Simulation summary

amorphous InGaZnO4, Zn atom (bonded to 5 O; 3.12 Å from the defect) at interstitial H (charge -1; as H on metal; nearest metals Zn at 1.8 Å, Ga at 1.8 Å, In at 2.1 Å, In at 2.7 Å and Zn at 3.1 Å); DFT (r2SCAN) (remark: not checked against measurements; a learned potential made the glass; usually not the lowest form at this charge; without the cell's charged background, about 0.2 eV higher per unit of positive charge; with the core hole its sign may differ); Zn 1s BE shift (initial state only) vs. mean Zn BE of the defect-free film: -0.58 eV; initial-state chemical shift of the Zn 1s XPS binding energy from the same atom's defect-free value: -0.04 eV
amorphous In-Zn mixed oxide with a molar In-to-Zn ratio of 1:3, Zn atom (bonded to 5 O; 2.89 Å from the defect) at interstitial H (charge -1; as a hydroxyl; nearest metals Zn at 2.3 Å, Zn at 2.4 Å, Zn at 2.5 Å, Zn at 2.7 Å and Zn at 2.9 Å); DFT (r2SCAN) (remark: not checked against measurements; a learned potential made the glass; it may ionize in a larger cell; metals trap two of the electrons, and in HSE06 such forms are almost never as stable as charge +1; includes a lasting rearrangement of the glass; without the cell's charged background, about 0.2 eV higher per unit of positive charge; with the core hole its sign may differ); Zn 1s BE shift (initial state only) vs. mean Zn BE of the defect-free film: -0.14 eV; initial-state chemical shift of the Zn 1s XPS binding energy from the same atom's defect-free value: 0.07 eV